Simulation summary

Compound & Space group & Case & Functional & Remark & Result & expt. \\
\hline
Nb4AsP3 & C2 & - & PBEsol & - & volume 15.9 Å3/atom & - \\
L12 Pt$_{3}$Cd & - & - & PBEsol & - & mean density of states in a window of roughly ±0.2 eV centred on E$_{F}$ 0.971 states/eV per atom & - \\
Ga2BAs3 & Imm2 & -1% biaxial strain in the (010) plane & MACE-MPA-0 (machine-learned potential) & - & total energy per atom referenced to zero strain 1.741 meV per atom; mean biaxial stress (tension positive) -1.389 GPa & - \\
Sc2Cd3SnO8 & Cm & +3% uniaxial strain along [001] & PBEsol & - & calculated energy band gap 1.07 eV & - \\
trigonal W$_{3}$MoSSe$_{7}$ & P3m1 & under biaxial strain of -1% in the (0001) plane & optB88-vdW & - & hole effective mass (harmonic mean over directions) 1.107 mₑ & - \\
wurtzite InSb & P63mc & - & revPBE & doubtful & C$_{44}$ 15.32 GPa; Poisson's ratio (Voigt–Reuss–Hill average) 0.281; Vickers hardness H$_{V}$ from an empirical formula 2.653 GPa; longitudinal sound velocity v$_{l}$ (polycrystalline) 3.303 km/s; transverse acoustic velocity v$_{T}$ in polycrystalline form 1.823 km/s; θ$_{D}$ from elastic constants 181.3 K & InSb (F-43m): Knoop hardness 2.2 GPa, longitudinal speed of sound 3.59 km/s (293 K), transverse speed of sound 1.91 km/s (293 K), Debye temperature 200 K (calorimetric, limit at 0 K); InSb (sphalerite, F-43m): Poisson's ratio 0.27 \\
hexagonal EuCo$_{4}$C & P6/mmm & - & PBE+U & - & a 5.141 Å; unit-cell parameter c 6.598 Å & - \\
GeSb$_{2}$Se$_{4}$ & - & two-dimensional (2D) nanosheet & HSE06 & doubtful & VBM depth below vacuum 5.94 eV & - \\
HfPtS4 & P2/m & +1.5% biaxial strain in the (100) plane & r2SCAN+D3(BJ) & - & effective mass of electrons 0.45 mₑ & - \\
monoclinic NbPt$_{3}$S$_{6}$Se$_{2}$ & P2/m & at 2 GPa & LDA & doubtful & mean density of states in a window of roughly ±0.4 eV centred on E$_{F}$ 0.374 states/eV per atom & - \\
orthorhombic SiO$_{2}$ & Pna2$_{1}$ & -2.25% [001] uniaxial strain & Tersoff (force field) & - & total energy per atom referenced to zero strain 2.275 meV per atom; uniaxial stress (tension positive) -2.024 GPa & - \\
orthorhombic SnGeSe$_{2}$ & Cmc2$_{1}$ & under biaxial strain of +0.8% in the (100) plane & rev-vdW-DF2 & - & a 5.853 Å; cell length b 5.942 Å; unit-cell parameter c 11.99 Å; density 5.565 g/cm3; ⟨d$_{NN}$⟩ 2.687 Å; minimum distance from Se to its nearest neighbors 2.614 Å & - \\